RPBE//rev-vdW-DF2 gives the surface reaction cyclo[C(CHC)CH(O)CHCHCHCH](ads) → cyclo[C(CHC)CH(O)CHCCHCH](ads) + H(ads) on Ru(10-11) an ETS − EIS, with the adsorbed reactant as initial state of 0.62 eV. optB88-vdW//rev-vdW-DF2 gives the reaction SiH2Cl* → SiH2* + Cl* on Mo(110) (remark: the same calculation in rev-vdW-DF2 missed its lab check; the saddle is mainly another motion than the bond's breaking) an ETS − EIS, with the adsorbed reactant as initial state of 0.40 eV.